reaction RuCp2* → Ru(cyclo[CCHCHCHCH])(Cp)* + H* on Ru(10-15) precovered with 1.8 (Cp) per nm², periodic surface cell of 1.69 square nanometres by rev-vdW-DF2 (remark: this method missed its lab check on clean surfaces' barriers) => transition-state energy referenced to the vapor-phase reactant -2.22 eV
Ir(CH₂CHCH₂)(CO)₃* → Ir(CO)₃* + CH₂CHCH₂* on Ir(211) with 2.2 CH₂CHCH₂/nm² preadsorbed, periodic surface cell of 1.82 square nanometres by optB88-vdW//rev-vdW-DF2 (remark: the same calculation in rev-vdW-DF2 missed its lab check on clean surfaces' barriers; only an estimate, as no saddle converged) => transition-state energy referenced to the vapor-phase reactant -2.91 eV, ΔΔE_TS (covered − clean, each vs. gas phase) 0.70 eV